Calculated properties

Task: estimate the r2SCAN+rVV10 result for intermetallic Li2Co2Ga3 in I4/mmm.
Answer: average volume per atom 13 Å3/atom